DFT results

We ran r2SCAN+rVV10 on amorphous Hf50W27Ba23 oxide (remark: a learned potential made the glass) and found that its Born effective charge averaged over Ba atoms is 2.91 e, its Born effective charge averaged over Hf atoms is 4.77 e, its Born effective charge averaged over O atoms is -2.15 e and its Born effective charge averaged over W atoms is 4.94 e.

We ran r2SCAN+rVV10 on amorphous In59Zn41 oxide (remark: a learned potential made the glass) and found that its Born effective charge averaged over In atoms is 3.21 e, its Born effective charge averaged over O atoms is -2.13 e and its Born effective charge averaged over Zn atoms is 2.12 e.

When amorphous Sb22S78 is calculated with r2SCAN+rVV10 (remark: a learned potential made the glass), the Born effective charge averaged over S atoms is -0.85 e and the Born effective charge averaged over Sb atoms is 3.02 e.

We ran r2SCAN+rVV10 on a-Nb0.48Hf0.3Ta0.14Ti0.08O2.31 (remark: a learned potential made the glass) and found that its Born effective charge averaged over Hf atoms is 5.25 e, its Born effective charge averaged over Nb atoms is 5.89 e, its Born effective charge averaged over O atoms is -2.47 e, its Born effective charge averaged over Ta atoms is 6.39 e and its Born effective charge averaged over Ti atoms is 4.88 e.